Formula & Symmetry & System & Functional & Net spin moment of the cell [μB] & Largest spin moment on one atom [μB] \\
\hline
Li2VF6 & P42/mnm & neutral Li interstitial, 36-atom cell & r²SCAN+rVV10 & 5 & 1.043 \\